compound, space group, case, theory, mean outward shift of the defect site's first shell of neighbours [Å], largest shift of a host atom [Å]
triclinic NbMo2TiC4, P-1, "V_C^0 center (next to 3 Mo, 2 Nb and 1 Ti), 32-atom simulation cell", r²SCAN, 0.104, 0.143
orthorhombic NiIr3, Pmmm, "Ni_Ir^0 center (next to 10 Ir and 2 Ni), 32-atom simulation cell", r²SCAN, -0.014, 0.028